DFT results

Formula & Symmetry & Case & Theory & Result \\
\hline
CNP2Ti4 & No. 164 & P-site Sb, 1 in every 8 substituted & PET-MAD-S 1.6 (machine-learned potential) & substitution energy 2.58 eV \\
Ag3Al2Zn4 & No. 12 & neutral Ag vacancy defect (next to 2 Ag, 3 Al and 7 Zn), periodic cell with 36 atoms & DFT-HSE06 & density of states within about 0.4 eV of the Fermi level 0.265 states/eV per atom \\
Ag11CuSbSn3 & No. 25 & neutral interstitial Ag, 32-atom cell, μ_i = μ_i(pure element) & DFT-PBEsol & formation energy 1.63 eV \\
Ca2CoMoO6 & No. 87 & - & MS-PBEl & density of states within about 0.4 eV of the Fermi level 0.118 states/eV per atom; spin polarisation near the Fermi level 90.65 %; largest spin moment on one atom 0.918 μB \\
cubic BAs & F-43m & (110) surface, 11.8 Å film & DFT-r2SCAN & ionization energy 5.32 eV \\
CoV10(100) surface & No. 12 & d_slab = 10.4 Å & r2SCAN+rVV10 & surface energy 3.35 J/m² \\
Nb2PdS3Se3 & No. 8 & - & r2SCAN+D3(BJ) & mean distance from S to its 3 nearest neighbours 2.463 Å; mean distance from Se to its 3 nearest neighbours 2.597 Å \\
BiTi3 & No. 223 & Bi-site Mg, 1 in every 8 substituted & DFT-PBEsol & substitution energy 1.64 eV \\